Simulation summary

formula, theory, result
"3C-SiC:NV⁻ with one back Sn at an applied strain of (−2, −2, −2)%", VASP (PBE), zero-field splitting D 1711 MHz; rhombic splitting E 32.2 MHz; contact coupling a of ¹³C at C1 79.3 MHz; dipolar coupling b of ¹³C at C1 20.4 MHz
"NV⁻ defect with cap-site Ge in diamond strained by (−1.6%, +0.1%, −0.5%)", "Our DFT code (PBE, 216 sites)", zero-field splitting D 2226 MHz
"NV⁻ center in 3C-SiC with two side C atoms and one back Sn atom under (+2, +0.6, 0)% strain", PBE spin-spin tensor, zero-field splitting D 1278 MHz; rhombic splitting E 633 MHz